{"formula": "O vacancy in amorphous In–Ga–Sn–O with a cation ratio In:Ga:Sn of 4:1:1", "case": "electron chemical potential at the CBM, 22 sampled sites that can bind excess electrons", "xc": "DFT-r2SCAN", "remark": "a learned potential made the glass; not checked against measurements", "site fraction with stable q = +2 [%]": 91, "site fraction with stable q = 0 [%]": 9}